At the rev-vdW-DF2//r2SCAN+rVV10 level, tricarbonyl(trimethylenemethane)ruthenium adsorbed on a full inhibitor layer of (tert-butyl)(dimethylamino)dimethylsilane (bound by SiMe2(tBu)(NMe2) + H* → SiC6H15* + C2H7N; 2.1 per nm²) on a-SiO₂ with a surface OH coverage of 4.1 per nm² (A = 1.45 nm² per cell) (remark: not checked against measurements; one patch of a glass that a learned potential made; the slab has a lower form) shows a non-dissociative adsorption energy (negative if bound) of -0.58 eV.